DFT results

According to rev-vdW-DF2 on r²SCAN+rVV10 geometries, the reaction Zr-O + H2O → Zr-OH + H-O of one molecule with one Zr-O bond in amorphous ZrSiO4 (at the bond with the lowest transition state found) (remark: barely checked against measurements; a learned potential made the glass; probably about 0.2 eV too low, to judge by coupled cluster on molecules; the search is unsure in glasses with a metal; the attacked bond doesn't fully break) has an activation barrier (from the molecule's lowest state beside the bond) of 0.33 eV.
At the r²SCAN+rVV10 on rescaled rev-vdW-DF2 geometries level, Mo_Si in PtSi(011) (Si termination, depth 5.1 Å) (crystal axes b, a, c in order of increasing length) (remark: the same calculation in rev-vdW-DF2 missed its lab check on pure metals) shows a substitution energy (Mo taken from solid Mo, Si returned to solid Si) of 3.33 eV.
According to B3LYP-D4/C-PCM, the third transition state in the aqueous cleavage of the Si-N bond of Si(NH2)3-NHSiH3 (a cluster model of silicon nitride) by water (helped by acetic acid) (3 further explicit waters, etchant at 1 mol/L, associative path; at this point: H transfer) has a Si-N distance (bond to the leaving group) of 1.822 Å and a magnitude of the imaginary frequency of 830 cm-1.
According to PBEsol, a periodic anatase TiO₂/HfO₂ (001) heterostructure (P21/m symmetry, alternating blocks of 2 and 2 cation planes, mechanically free) (remark: not checked against measurements) has a calculated band gap of 2.55 eV.
According to PW6B95-D3(BJ)//ωB97X-D3(BJ), the gas-phase formation of RuHF₄ and AlH₂F from RuF₅ and AlH₃ via ligand exchange (remark: not checked against measurements) has a reaction enthalpy at 298 K of -273.9 kJ/mol.
According to CCSD(T)//ωB97X-D3(BJ), the gas-phase dissociative ionization e⁻ + AlH2(NHtBu) → AlH2⁺ + NHtBu + 2 e⁻ (remark: not checked against measurements) has a thermochemical threshold energy at 0 K of 11.51 eV.
According to r²SCAN with HSE06 band edges, interstitial O in zinc-blende CdS in F-43m (with the pure elements as reservoirs) (remark: a lower state may be missing; not checked against measurements) has a formation energy with Fermi level in mid gap of 0.21 eV and a most stable charge with Fermi level in mid gap of 0.00 e.
According to HSE06 on r²SCAN geometries, Ge (Fd-3m) with Ga on 3.12% of the Ge sites (1.4×10²¹ cm⁻³) (periodic array of neutral dopants, at the undoped r2SCAN lattice, no spin-orbit coupling, conduction band edge taken at L) (remark: not checked against measurements) has a shift on doping of the lowest level into which the conduction band edge splits of 0.048 eV, a spectral weight of the lowest level into which the conduction band edge splits of 74 %, a shift on doping of the second-lowest level into which the conduction band edge splits of 0.284 eV and a spectral weight of the second-lowest level into which the conduction band edge splits of 23 %.
According to ωB97X-D3(BJ), gaseous Co(MeCp)(CO)2⁺ (doublet, cation of: dicarbonyl(methylcyclopentadienyl)cobalt) has a zero-point energy of 3.548 eV.
At the r²SCAN level, Ga on Hf's site near the interface of amorphous HfO2 on amorphous InGaZn4O7 (6.1 Å into the amorphous HfO2 from interface 1, at a site bonded to 7 O) (remark: one site in one model; includes a wider rearrangement of the stack; the same calculation in HSE06 missed its lab check) shows a transition level above valence band of amorphous InGaZn4O7 (+1/-1) of 0.70 eV.
At the HSE06 level, the point defect Tiᵢ in 4H-SiC (4H polytype, charge +3, spin 1/2, about Cs symmetry, nucleus: C with 4 Si at 1.91 to 2.13 Å and 1 Ti at 1.96 Å, 1.96 Å from the atom with the most spin) shows a principal ¹³C hyperfine value (smallest in size) of -0.32 MHz, a principal ¹³C hyperfine value (middle in size) of -3.98 MHz, a principal ¹³C hyperfine value (largest in size) of -8.46 MHz and a core-polarization part of the isotropic ¹³C hyperfine coupling of -1.04 MHz.
At the r²SCAN level, hcp Mg shows a lattice constant a of 3.1799 Å and a lattice constant c of 5.1563 Å. When it is measured, a = 3.209, c = 5.213 Å (hcp, 293 K).
According to r²SCAN+rVV10, Gd-doped m-HfO₂ (P21/c), 6.25 cat% Gd, with 1.56% compensating O vacancies (in-plane lattice fixed to the polar phase's (001) plane at 0% biaxial strain, most stable orientation of this phase, one Hf₃₀Gd₂O₆₃ special quasirandom structure) (remark: not checked against measurements; 4f levels left out) has a calculated band gap (counting any defect levels) of 4.32 eV.
At the rev-vdW-DF2 level, Mo(110) slab with a SiF adsorbate layer (cell cross-section 1.12 nm^2) shows a work function (0.9 per nm²) of 5.19 eV, a mean Bader charge per adsorbate (0.9 per nm²) of -0.34 e, a work function (3.6 per nm²) of 6.09 eV, a mean Bader charge per adsorbate (3.6 per nm²) of -0.30 e, a work function (7.1 per nm²) of 6.25 eV and a mean Bader charge per adsorbate (7.1 per nm²) of -0.17 e.
According to ωB97M-V//PBE0-D3(BJ), the gas-phase reaction SiHMe3 + H2O → SiHMe2(OH) + CH4 has a reaction enthalpy at 298 K of -98.9 kJ/mol, a Gibbs energy of reaction at 298 K and 1 bar of -101 kJ/mol, a Gibbs energy of reaction at 500 K and 1 bar of -101 kJ/mol and a Gibbs energy of reaction at 700 K and 1 bar of -102 kJ/mol.
According to RPBE//r²SCAN+rVV10, the reaction Cl* + H* → HCl(g) (recombinative desorption) at neighbouring atoms of two dimers in one row (Si-Cl and Si-H) on otherwise clean Ge(001)-(2×1) with all first-layer atoms being Si (periodic surface cell, 2.56 nm²) (remark: r2SCAN+rVV10 missed its lab check on barriers; a state with two lone dangling bonds may have a lower, spin-polarized form; the saddle may be that of another motion) has an activation barrier of 1.95 eV, a reverse barrier (from the adsorbed products) of 0.01 eV and an overall barrier (largest rise from any state to a later one, desorption included) of 1.99 eV.